Simulation summary

Within N12, Ge1 O8 Si1 Sr4 (Cmmm) (remark: doubtful) is found to have a hole effective mass (harmonic mean over directions) of 1.451 m_e.